First-principles data

At the r2SCAN level, SnSi4 (space group I-4m2) (on the lattice of GeSi4) shows a mean nearest-neighbour (NN) spacing of 2.342 angstrom and a mean Sn-site bond distance (CN = 4) of 2.477 angstrom.